Simulation summary

Formula & System & Theory & Remark & Result \\
\hline
clean Cu(111) & C atom (bonded to N and 3 C) of intact adsorbed tBuNH2, adsorption density 1.14 nm⁻² & r2SCAN ΔSCF on r2SCAN+rVV10 geometries & not checked against measurements & initial-state part of the C 1s shift (relative to C bonded to N and 3 C in gaseous tBuNH2, after adding the adsorbate-free surface's work function) 1.79 eV \\
nitrided SiO$_2$ on the (0001) and (000-1) faces of 4H-SiC & C atom (bonded to 2 H at 1.09 Å and 2 Si at 1.93 to 1.97 Å; bonded to the added H; 1.3 Å into the amorphous SiO2 from the interface at the Si face (0001) of 4H-SiC) at interstitial H (charge 0; spin moment 1 μB; 1.5 Å into the amorphous SiO2 from the interface at the Si face (0001) of 4H-SiC) in a stack & PBEsol ΔSCF on HSE06 geometries & atoms' shifts narrowly missed their lab check; one small model of the interface; includes a wider rearrangement of the stack; atoms move off their sites & initial-state term of ΔE$_B$(C 1s) relative to the same atom in the defect-free model -0.83 eV; C 1s chemical shift due to final-state effects, relative to the same atom in the defect-free system 0.81 eV \\